Calculated properties

Calculations on a H_i-N_i pair in monoclinic HfO2 (space group No. 14) (net spin 0 μB at charge +2 and 1 μB at charge +1, in a metastable form at charge +1) with HSE06 + one-dimensional multiphonon theory (remark: one charge is never the lowest (negative U); from an extrapolated curve; near or past the s-wave limit, so it only shows fast capture; such values missed their lab check badly, and real capture can be far faster) yield an electron capture cross section by direct multiphonon emission at 300 K for the defect in charge state +2 of 1.7e-13 cm², an electron capture cross section by direct multiphonon emission at 150 K for the defect in charge state +2 of 3.7e-13 cm², an electron capture cross section by direct multiphonon emission at 450 K for the defect in charge state +2 of 1.1e-13 cm², an electron capture coefficient C_n at 300 K by direct multiphonon capture, initial charge state +2 of 1.6e-06 cm³/s and an E_a of the electron capture cross section around 300 K, defect initially in charge state +2 of -0.03 eV. With r2SCAN + one-dimensional multiphonon theory with HSE06 coupling, we obtain for the point defect Rh_i in GaN (net spin 1 μB at charge 0 and 0 μB at charge -1, in a metastable form at charge 0) (remark: other routes probably dominate; such values missed their lab check badly, and real capture can be far faster) an electron capture cross section by direct multiphonon emission at 300 K for the defect in charge state 0 of 8.2e-18 cm². With HISS + one-dimensional multiphonon theory with HSE06 coupling, we obtain for interstitial Ag in beta-Si3N4 (space group P63/m) (net spin 1 μB at charge 0 and 0 μB at charge -1) (remark: depends on where the coupling is taken; such values missed their lab check badly, and real capture can be far faster) an electron capture cross section by direct multiphonon emission at 300 K for the defect in charge state 0 of 1.2e-15 cm². Calculations on Tc substituting for Ga in InGaZnO4 (space group P2/m, monoclinic) (with its cations ordered, net spin 1 μB at charge +3 and 2 μB at charge +2) with HSE06 + one-dimensional multiphonon theory (remark: other routes probably dominate; such values missed their lab check badly, and real capture can be far faster) yield an electron capture cross section by direct multiphonon emission at 300 K for the defect in charge state +3 of 1.5e-21 cm², an electron capture cross section by direct multiphonon emission at 150 K for the defect in charge state +3 of 1.3e-22 cm², an electron capture cross section by direct multiphonon emission at 450 K for the defect in charge state +3 of 1.9e-20 cm², an electron capture coefficient C_n at 300 K by direct multiphonon capture, initial charge state +3 of 3.5e-14 cm³/s and an E_a of the electron capture cross section around 300 K, defect initially in charge state +3 of 0.14 eV. Calculations on Mg on Si's site next to interstitial H in α-quartz SiO2 (space group P3221) (net spin 0 μB at charge +1 and 1 μB at charge 0, in a metastable form at charge +1) with HISS + one-dimensional multiphonon theory with HSE06 coupling (remark: it has rearranged away from the named sites; a lower electronic state was found; one vibration describes it poorly; from an extrapolated curve; other routes probably dominate; such values missed their lab check badly, and real capture can be far faster) yield an electron capture cross section by direct multiphonon emission at 300 K for the defect in charge state +1 of 1.4e-15 cm². With r2SCAN + one-dimensional multiphonon theory with HSE06 coupling, we obtain for the point defect Be_C in 4H-CSi (space group No. 186) (on the quasi-cubic site of C, net spin 1 μB at charge +3 and 0 μB at charge +2) (remark: it has rearranged away from the named sites; a lower electronic state was found; from an extrapolated curve; other routes probably dominate; such values missed their lab check badly, and real capture can be far faster) an electron capture cross section by direct multiphonon emission at 300 K for the defect in charge state +3 of 1.4e-20 cm². Calculations on the point defect Be_Si in Si (net spin 1 μB at charge -1 and 0 μB at charge -2) with DD-r2SCAN + one-dimensional multiphonon theory with HSE06 coupling (remark: other routes probably dominate; such values missed their lab check badly, and real capture can be far faster) yield an electron capture cross section by direct multiphonon emission at 300 K for the defect in charge state -1 of 4.7e-22 cm². With HISS + one-dimensional multiphonon theory with HSE06 coupling, we obtain for the point defect Si_N in AlN (net spin 2 μB at charge +1 and 1 μB at charge 0) (remark: the carrier changes its orbital on the way; from an extrapolated curve; other routes probably dominate; depends on where the coupling is taken; such values missed their lab check badly, and real capture can be far faster) a σ_p(T = 300 K) for direct multiphonon capture of a hole at a defect of charge 0 of 3e-24 cm².